Calculated properties

According to r2SCAN+rVV10, K(110) on RuB2(110) (ruthenium diboride structure) has a work of interfacial separation per unit area of 1.40 J/m2, an effective work of adhesion min(W_sep, 2γ_metal) of 0.26 J/m2, a contact angle of 0 degrees and an interfacial distance of 2.48 Å.
At the r2SCAN+rVV10 level, Rh(111) on GeO2(0001) (quartz structure) (remark: this method failed a lab check: a work of adhesion's change between two substrates) shows a work of interfacial separation per unit area of 0.49 J/m2, an effective work of adhesion min(W_sep, 2γ_metal) of 0.49 J/m2 and a contact angle of 145 degrees.